SrCu2(TeO3)2Cl2 (space group P21) | r2SCAN+U | ⟨V_Bader⟩(Sr) 17.6 Å³ | ⟨V_Bader⟩(Cu) 10.8 Å³ | ⟨V_Bader⟩(Te) 18.2 Å³ | ⟨V_Bader⟩(Cl) 28.0 Å³ | ⟨V_Bader⟩(O) 14.2 Å³
CaMn8S16 (space group P-3m1) | r2SCAN+rVV10 | ⟨V_Bader⟩(Ca) 14.0 Å³ | ⟨V_Bader⟩(Mn) 9.1 Å³ | ⟨V_Bader⟩(S) 24.6 Å³
Hf4In3Mn (space group P4/mmm) | r2SCAN | ⟨V_Bader⟩(Hf) 18.4 Å³ | ⟨V_Bader⟩(Mn) 18.3 Å³ | ⟨V_Bader⟩(In) 24.5 Å³
Ni3B (space group P21/m) | r2SCAN | ⟨V_Bader⟩(Ni) 10.2 Å³ | ⟨V_Bader⟩(B) 6.7 Å³